Computed values

crystal	space group	system	theory	result
alpha-sodium aluminum dioxide	-	-	r²SCAN+U	calculated E_gap 5.90 eV
Fr2Te(111) surface	Fm-3m	-	r²SCAN	VBM depth below vacuum 3.02 eV
MnFeO3	R3	-	r²SCAN	average volume per atom 9.9 Å^3/atom
LaPtSi	I41md	-	r²SCAN+rVV10	net magnetization 0.00 Bohr magnetons per atom
InVO4	Cmcm	gap: HSE06, wavelength: 589, thickness: 500	r²SCAN+rVV10 with independent particles and HSE06's gap	polarization-dependent absorption edge shift 0.13 eV; α(589 nm) 0.00 per μm; theoretical maximum solar cell efficiency for a film 500 nm thick 0.0 %; high-frequency dielectric constant ε∞ in the independent-particle approximation 4.04; Abbe number Vd 27.2
zinc disulfide	P63/mmc	-	r²SCAN+rVV10	theoretical density 3.52 g/cm³; energy above the lowest-energy combination of other phases 534 meV per atom; atomization energy per atom 2.73 eV/atom
Sr2Gd2O5	Cmcm	-	r²SCAN	average volume per atom 15.9 Å^3/atom
Cu2SiS3	Imm2	-	r²SCAN	net magnetization 0.00 Bohr magnetons per atom
Cu2Ti2O5	C2/m	-	r²SCAN	theoretical density 4.76 g/cm³; energy above the lowest-energy combination of other phases 32 meV per atom; atomization energy per atom 5.84 eV/atom
VPd5	I41/amd	-	r²SCAN	theoretical density 11.00 g/cm³; energy above the lowest-energy combination of other phases -7 meV per atom; atomization energy per atom 4.42 eV/atom; DOS at EF 0.99 per eV per atom
AgInCr4S8 thiospinel(110) surface	-	-	r²SCAN	specific surface energy 0.87 J/m²
Rh2S3	R-3c	-	HSE06 under pressure (with r²SCAN's cells and pressures)	derivative of the minimum direct HSE06 bandgap with respect to ln V 0.26 eV